{"formula": "amorphous 3:2:1 indium-gallium-zinc oxide", "case": "O atom (bonded to 2 In and 1 Zn; to 2 In and 2 Zn without the defect; 2.70 Å from the defect) at an O vacancy (charge 0; the missing O was bonded to 1 In, 1 Ga and 2 Zn; nearest metals Ga at 1.7 Å, Zn at 2.0 Å, In at 2.4 Å, Zn at 2.5 Å and Ga at 3.2 Å)", "xc": "r²SCAN", "remark": "such values missed their lab check; a learned potential made the glass", "quadrupole coupling C_Q of ¹⁷O [MHz]": 5.07, "field-gradient asymmetry η": 0.31}
{"formula": "amorphous 2:3:1 indium-gallium-zinc oxide", "case": "O atom (bonded to 2 Ga and 1 Zn at 1.84 to 2.01 Å), undefected host, quenched structure no. 3", "xc": "r²SCAN with semicore states", "remark": "such values missed their lab check; a learned potential made the glass", "quadrupole coupling C_Q of ¹⁷O [MHz]": 4.72}